Calculated properties

Calculations on Ru2Be17 in P-6m2 with r2SCAN yield a computed band gap of 0.00 eV. Calculations on corundum-type Ti₂O₃ in R3̄c, no. 167 with r2SCAN yield a density of 4.63 g/cm³, an energy above competing phases of -21 meV/atom and a cohesive energy of 6.73 eV/atom. As measured, it has a density of 4.6 g/cm³ (hexagonal, theoretical density) and a cohesive energy of 6.641 eV per atom (heats of formation). Calculations on GaZr₂MoN₅ in P1, no. 1 with r2SCAN yield a density of 6.26 g/cm³, an energy above competing phases of 33 meV/atom and a states at Fermi level of 0.06 per eV per atom. With r2SCAN, we obtain for Ba7Gd6NiTe12 in R-3 a shear modulus of 18 GPa and a Young's modulus of 45 GPa. With r2SCAN, we obtain for Mo3CrFe6Ge2 in P3m1 a density of 8.75 g/cm³, an energy above competing phases of 95 meV/atom, a cohesive energy of 4.67 eV/atom and a states at Fermi level of 0.43 per eV per atom. With r2SCAN+U, we obtain for layered LiCrO₂ in R3̄m, no. 166 a gain of a spin spiral over the lowest collinear order of 1.0 meV per magnetic atom, a twist of the spin spiral of 410 ° per nm, a period of the spin spiral of 9 Å and an angle from collinear of the spiral's nearest spins that turn of 61 °. With G0W0@HSE06, we obtain for MgSn₂VO₆ in R3, no. 146 (start: HSE06) a band gap by G0W0 from HSE06 of 1.67 eV, a least direct gap within one spin by G0W0 from HSE06 of 1.68 eV, a splitting of the conduction edge between the spins by G0W0 from HSE06 of 0.00 eV and a splitting of the valence edge between the spins by G0W0 from HSE06 of 0.00 eV. With G0W0 with the Wannier-Mott model (from r2SCAN), we obtain for InGaS3 in Pnnm (remark: with the binding by the Wannier-Mott model) an energy of the lowest direct exciton by G0W0 and the Bethe-Salpeter equation of 3.06 eV. Calculations on Mn₂VTe₅ in C2/c, no. 15 with r2SCAN+rVV10 yield a formation energy of -0.45 eV per atom. Calculations on In₂Tc₂O₇ in Fd3̄m, no. 227 with r2SCAN yield a density of 7.01 g/cm³, an energy above competing phases of 43 meV/atom and a cohesive energy of 5.09 eV/atom. Calculations on the (001) surface of MgNiCr4S8 in I-4m2 with r2SCAN (remark: may be polar) yield a surface energy of 0.78 J/m². With r2SCAN, we obtain for Sr₂RhO₅ in Pna2₁, no. 33 a density of 5.56 g/cm³, an energy above competing phases of 7 meV/atom and a cohesive energy of 4.84 eV/atom.